When NH$_{2}$⁻ formation from gaseous Mo(NH$_{2}$)$_{4}$ by electron-induced ion-pair dissociation, leaving Mo(NH$_{2}$)$_{3}$⁺ is calculated with PBE0-D3(BJ)//ωB97X-D3(BJ) (remark: not checked against measurements), the thermochemical threshold energy at 0 K is 8.97 eV.

We ran HSE06-D3(BJ)//r²SCAN+rVV10 on the reaction N-GaMe2* + NH2 → N-GaMe(CH2)* + NH3 (hydrogen abstraction by a radical; following N-H* + GaMe3 → N-GaMe2* + CH4; the grafted Ga is bonded to one N and one NH2 of the surface) on NH$_{2}$/H-terminated GaN(10$\bar{1}$0) (one NH$_{2}$ per surface Ga, one H per surface N) (0.99 nm² cell) (remark: not checked against measurements) and found that its reaction energy (from the separated reactants to the separated products) is -0.40 eV, its reaction energy (from the separated reactants to the separated products, at the best site found) is -0.46 eV, its reaction energy (from the separated reactants to the adsorbed products, before desorption) is -0.71 eV and its desorption energy of the gaseous product is 0.31 eV.

When the reaction Mo(CH3C(CH2)(CH3)N)* → Mo* + CH3C(CH2)(CH3)N* on Mo(321) is calculated with r²SCAN+rVV10//rev-vdW-DF2 (remark: this method puts whole depositions too far uphill), the reaction energy (each species adsorbed separately) is -0.13 eV.

When Pca2₁ HfO$_{2}$ with 3.12% Sr on cation sites, compensated by vacancies on 1.56% of O sites ((111) film at -3% biaxial strain, one quasi-random Hf31SrO63 cell, uniform polarization reversal with the polar and spacer layers swapping roles) is calculated with HSE06 on r²SCAN+rVV10 geometries (remark: not checked against measurements), the switching barrier is 32.1 meV per formula unit.